DFT results

Li2Cs2SSe (space group #99)
functional: HSE06
computed smallest direct gap: 3.416 eV

In2GaAl3As6 (space group C222)
functional: evGW@r²SCAN
computed smallest direct gap: 1.836 eV

ordered Ge0.25Si0.75 (space group #156), under biaxial strain of +1.2% in the (0001) plane
functional: HSE06
computed smallest direct gap: 1.169 eV

Ag3NaSiSe4 (space group #215), with the lattice vectors of NaAg3TiSe4
functional: evGW0@r²SCAN
computed smallest direct gap: 1.595 eV

Au2SrBa3O4Br2 (space group #8)
functional: PBEsol
computed smallest direct gap: 2.213 eV

C (space group #227), ε_[111] = -1.2%, uniaxial
functional: HSE06
computed smallest direct gap: 6.897 eV
observed: unstrained C (diamond, Fd-3m): smallest direct gap 7.4 eV (single crystal, 300 K, type IIa, optical)

Sr2AsI (space group R-3m)
functional: HSE06
computed smallest direct gap: 2.362 eV

ordered Mg0.75Cd0.25O (space group #12), with the lattice vectors of Mg3ZnO4
functional: DD-r²SCANH
computed smallest direct gap: 6.633 eV

CsRbCdCa2O4 (space group Cm)
functional: HSE06
computed smallest direct gap: 2.915 eV

AlGa4P4As (space group #119)
functional: HSE06
computed smallest direct gap: 2.111 eV
hole mass (harmonic mean over directions): 0.260 m_e

LaH2Br (space group #166)
functional: HISS
computed smallest direct gap: 3.982 eV

AlGaAg2S4 (space group #82)
functional: DD-r²SCANH
computed smallest direct gap: 3.212 eV